First-principles data

| compound | symmetry | case | method | strain energy per atom [meV atom⁻¹] | average of the two in-plane principal stresses (tension taken as positive) [GPa] |
|---|---|---|---|---|---|
| CdCs2I6Sn | P4/m | (100) plane strained biaxially by +0.75% | SevenNet-0 (machine-learned potential) | 0.393 | 0.180 |
| Ca3OSi | Imma | under biaxial strain of +2% in the (001) plane, other dimensions fixed | PET-OMAD-S (machine-learned potential) | 7.577 | 2.859 |